| Crystal | Symmetry | Method | Result |
|---|---|---|---|
| FeCoSi | #62 | DFT-r2SCAN | root-mean-square Fermi speed ⟨v_F²⟩^(1/2) 3.88 10⁵ m/s; a-axis plasma frequency 4.41 eV; b-axis plasma energy ħω_p 5.02 eV; unscreened plasma frequency along c 4.93 eV |
| Co₄Al₃Si | #123 | DFT-r2SCAN | root-mean-square Fermi speed ⟨v_F²⟩^(1/2) 5.37 10⁵ m/s |
| ZrWSi | #62 | DFT-r2SCAN | root-mean-square Fermi speed ⟨v_F²⟩^(1/2) 4.15 10⁵ m/s; a-axis plasma frequency 3.59 eV; b-axis plasma energy ħω_p 2.70 eV; unscreened plasma frequency along c 3.12 eV |
| LaCo₈Si₅ | #140 | DFT-r2SCAN | root-mean-square Fermi speed ⟨v_F²⟩^(1/2) 2.58 10⁵ m/s; a-axis plasma frequency 2.28 eV; b-axis plasma energy ħω_p 2.28 eV; unscreened plasma frequency along c 1.90 eV |
| LaFeAl₄ | #51 | DFT-r2SCAN | root-mean-square Fermi speed ⟨v_F²⟩^(1/2) 2.52 10⁵ m/s; a-axis plasma frequency 2.15 eV; b-axis plasma energy ħω_p 1.71 eV; unscreened plasma frequency along c 1.37 eV |
| Er₃NiAl₃Ge₂ | #189 | DFT-r2SCAN | root-mean-square Fermi speed ⟨v_F²⟩^(1/2) 4.35 10⁵ m/s |
| ZrMn₄Al₈ | #139 | DFT-r2SCAN | root-mean-square Fermi speed ⟨v_F²⟩^(1/2) 3.68 10⁵ m/s |
| Ir₂Pd | #164 | DFT-r2SCAN | root-mean-square Fermi speed ⟨v_F²⟩^(1/2) 5.22 10⁵ m/s; a-axis plasma frequency 8.13 eV; b-axis plasma energy ħω_p 8.13 eV; unscreened plasma frequency along c 7.22 eV |
| CoNiAl₂ | #123 | DFT-r2SCAN | root-mean-square Fermi speed ⟨v_F²⟩^(1/2) 7.12 10⁵ m/s; a-axis plasma frequency 6.37 eV; b-axis plasma energy ħω_p 6.37 eV; unscreened plasma frequency along c 5.56 eV |
| Mn₃Co₄Al | #229 | DFT-r2SCAN | root-mean-square Fermi speed ⟨v_F²⟩^(1/2) 3.73 10⁵ m/s; a-axis plasma frequency 4.04 eV; b-axis plasma energy ħω_p 4.04 eV; unscreened plasma frequency along c 4.04 eV |
| TaCo₆Al₅ | #65 | DFT-r2SCAN | root-mean-square Fermi speed ⟨v_F²⟩^(1/2) 4.57 10⁵ m/s; a-axis plasma frequency 4.65 eV; b-axis plasma energy ħω_p 4.33 eV; unscreened plasma frequency along c 1.73 eV |
| V4Mo3Al | Im-3m | DFT-r2SCAN | root-mean-square Fermi speed ⟨v_F²⟩^(1/2) 5.65 10⁵ m/s; a-axis plasma frequency 4.51 eV; b-axis plasma energy ħω_p 4.51 eV; unscreened plasma frequency along c 4.51 eV |